{"compound": "BaSrS2", "space_group": "P4/mmm", "method": "r2SCAN+rVV10", "average QTAIM atomic volume of Ba [Å³]": 26.2, "average QTAIM atomic volume of Sr [Å³]": 20.3, "average QTAIM atomic volume of S [Å³]": 37.0}
{"compound": "Pd5Cu2", "space_group": "C2/c", "method": "r2SCAN", "Pd 4d partial density of states at the Fermi level per eV per Pd atom": 1.19, "Cu 3d partial density of states at the Fermi level per eV per Cu atom": 0.35}
{"compound": "Sc4P3S", "space_group": "Pm-3m", "method": "r2SCAN", "L* value": 65, "CIE a*": -2, "colour coordinate b*": -2, "CIELAB chroma C*": 3}
{"compound": "Co5Zn", "space_group": "P-62m", "method": "r2SCAN", "fractional change in magnetic moment per fractional change in volume": 0.67, "incompressibility K [GPa]": 195}
{"compound": "NpI3", "space_group": "Cmcm", "method": "r2SCAN+rVV10", "electron effective mass along the a axis [mₑ]": 9.4, "electron mass parallel to the b-axis [mₑ]": 18}
{"compound": "LaMgCuAu", "space_group": "F-43m", "method": "r2SCAN", "E_form [eV atom⁻¹]": -0.42}
{"compound": "Y6As2PS3", "space_group": "C2/m", "method": "r2SCAN", "average QTAIM charge of Y [e]": 1.79, "average QTAIM charge of As [e]": -1.93, "average QTAIM charge of P [e]": -2.05, "average QTAIM charge of S [e]": -1.61}
{"compound": "BaCaSc2F10", "space_group": "I4/mmm", "method": "r2SCAN", "B/G": 2.49, "P-wave velocity V_P [km/s]": 6.12, "S-wave velocity V_S [km/s]": 3.13, "average elastic wave velocity v_m [km/s]": 3.51, "Θ_D [K]": 452, "minimum lattice thermal conductivity [W m-1 K-1]": 1.3}
{"compound": "CaNbGe", "space_group": "P4/nmm", "method": "r2SCAN", "E_form [eV atom⁻¹]": -0.55}
{"compound": "AgPtTe4", "space_group": "C2/m", "method": "r2SCAN+rVV10", "E_form [eV atom⁻¹]": -0.20}
{"compound": "Mg2Pt9Zn", "space_group": "P4/mmm", "method": "r2SCAN", "electric field gradient V_zz at Mg [×10²¹ V/m²]": 0.00, "electric field gradient V_zz at Zn [×10²¹ V/m²]": -0.02}
{"compound": "C4H8AgNO2S", "space_group": "P2_12_12_1", "method": "r2SCAN+rVV10", "B/G": 2.45, "P-wave velocity V_P [km/s]": 3.69, "S-wave velocity V_S [km/s]": 1.90, "average elastic wave velocity v_m [km/s]": 2.13, "Θ_D [K]": 300, "minimum lattice thermal conductivity [W m-1 K-1]": 0.94}